Calculated properties

Crystal	Space group	Theory	Remark	Enthalpy of formation [eV/atom]	observed
MgZn2SSe2	I-4m2	PBEsol+D3	-	-0.84	-
Bi3O4I	P4/mmm, tetragonal	LAK	doubtful: it includes the strain energy of another functional's geometry	-1.29	-
LiPtIn2	Fm-3m, cubic	LDA	-	-0.57	-
HfTi2Ag2NiAl3	Amm2, orthorhombic	HSE	-	-0.29	-
CoAg7	Fmmm, orthorhombic	BEEF-vdW	-	0.17	-
CaInSiH	P3m1, trigonal	GGA-PBEsol	-	-0.27	-
Mg2Cd5STe6	R3m, rhombohedral	PET-OMat-S (machine-learned potential)	-	-0.60	-
P4S5	P21	r2SCAN+D3(BJ)-ATM	-	-0.25	formation enthalpy = -72.8 kcal/mol (298 K)
Sr2Ga2Si2PN5	P1	vdW-DF2	doubtful: it includes the strain energy of another functional's geometry	-0.85	-
AgBO2	C2/c, monoclinic	rVV10	-	-1.56	-
B2CSe	I-42d, tetragonal	PET-OMat-S (machine-learned potential)	-	0.07	-
Li2Cd2PSb	R3m, rhombohedral	GGA-PBEsol	-	-0.39	-
SrBiSe3	C2/m, monoclinic	r²SCAN	-	-1.06	-
W3NbC4	P-6m2, hexagonal	WC	doubtful: it includes the strain energy of another functional's geometry	-0.24	-
K2ThI5Br	Cm, monoclinic	LAK	doubtful: it includes the strain energy of another functional's geometry	-1.81	-
HgZn3SSe3	P3m1	MACE-MPA-0 (machine-learned potential)	-	-0.58	-
HfSnS3Te	P3m1, trigonal	rVV10	-	-0.92	-
AgCuSn	Pmc2_1, orthorhombic	r2SCAN+D3(BJ)	doubtful: it includes the strain energy of another functional's geometry	0.20	-
Ca2HgNSb	P4/mmm, tetragonal	PET-MAD-S 1.6 (machine-learned potential)	-	-0.74	-
CaF2-type CrO2	-	RPA@r2SCAN	-	-1.80	CrO2 (P42/mnm): formation enthalpy = -582 kJ/mol (298 K)
TaNbInC	P-3m1, trigonal	MACE-MPA-0 (machine-learned potential)	-	-0.44	-
Hf2ZrSe6	R-3, rhombohedral	rVV10	-	-1.29	-
InGa3P2As2	P-4m2, tetragonal	GGA-PBEsol	-	-0.30	-
In2MnCdF6	Fm-3m, cubic	rev-vdW-DF2	not the ground state; doubtful: it includes the strain energy of another functional's geometry	-2.08	-